DFT results

Compound	Symmetry	Case	Theory	Result
CaCo4N4	I4/m	(120) surface	r²SCAN	surface energy 0.69 J m-2
CdBr₃Cl₂	P1̄, #2	-	HSE06	computed minimum vertical gap between the valence and conduction bands 2.67 eV; computed band gap with SOC 2.56 eV
GaPdMn₂	I4/mmm, #139	-	r²SCAN	V/N 14.9 A^3/atom
InGa7As8	F-43m	-	HSE06, with r²SCAN's spin-orbit correction	computed bandgap of the PV cell absorber 0.90 eV
Fe₁₄Ni₁₀MgO₃₂	C2/m, #12	-	r²SCAN	maximum on-site magnetic moment 3.85 μ_B; magnetic polarization J 0.00 T; ferromagnetic stabilization energy relative to the lowest competing magnetic order -254 meV per magnetic atom
Sm₁₆AsS₁₅	Im3̄m, #229	-	the free ion's multiplets	free-ion μ_eff of the f ion at 300 K 1.6 μ_B
Tc₃MnCu₃CaO₁₂	R3̄, #148	-	r²SCAN+U+rVV10	ΔE_f -1.69 eV/atom
NiCu₃O₆	P2₁, #4	-	r²SCAN+U	computed E_g 0.00 eV
Ag2SeO3	P21/c	(100) surface	r²SCAN	surface energy 0.31 J m-2
Fe₂V₂C	P4/nmm, #129	-	r²SCAN	V/N 11.0 A^3/atom
BeThN2	I-42d	-	r²SCAN	computed E_g 1.68 eV
BePbF₆	P2₁/m, #11	-	r²SCAN	ΔE_f -2.57 eV/atom